Q: What does DFT-PBEsol give for YGdP$_{2}$ (R-3m)?
A: The cell volume per atom is 22 Å^3/atom.

Q: What does DFT (r2SCAN) give for Sn$_{5}$Se$_{7}$ (P-3m1) (on the lattice of Sn5Te7)?
A: The D(E) averaged from about 0.4 eV below to about 0.4 eV above E$_{F}$ is 0.388 states/eV per atom.

Q: What does hybrid DFT (HSE06) give for NbCs$_{3}$O$_{4}$ (Imm2) (-1.5% biaxial strain in the (001) plane)?
A: The unit cell dimension a is 6.556 Å, the b is 9.024 Å, the c-axis lattice parameter is 7.137 Å, the crystal density is 4.370 g/cm3, the mean nearest-neighbour distance is 2.213 Å and the minimum distance from Cs to its nearest neighbors is 2.788 Å.

Task: estimate the DFT-PBEsol result for Ga$_{4}$Cd$_{3}$NiCa$_{2}$ (P-4m2).
Answer: E$_{form}$ -0.3 eV/atom